{"compound": "slab model of the orthorhombic Pca21 ZrO2 (001) surface (free-standing, 12 cation layers)", "system": "1 O²⁻ relocated to the positive face from the negative face for every 53 Å², 1 by 2 surface cell, polar direction parallel to c", "method": "r2SCAN+rVV10", "remark": "not checked against measurements; rough, as the bare film leaves this phase", "reaction energy per pair of charges placed on the surfaces, relative to the clean slab (negative if favourable) [eV]": 0.579}
{"compound": "HfO2/Si(001)", "system": "O atom (bonded to 2 Hf at 1.92 to 1.97 Å with an angle of 154°; 5.1 Å into the amorphous HfO2 from the interface) in a stack", "method": "PBEsol ΔSCF on HSE06 geometries", "remark": "atoms' shifts narrowly missed their lab check; one small model of the interface", "EB − ⟨EB⟩ for O 1s (average taken inside the amorphous HfO2) [eV]": -0.94, "O 1s XPS shift (initial-state part, referenced to the average peak position inside the amorphous HfO2 film) [eV]": -0.84, "screening contribution to the O 1s binding energy shift relative to the average in the amorphous HfO2 interior [eV]": -0.10}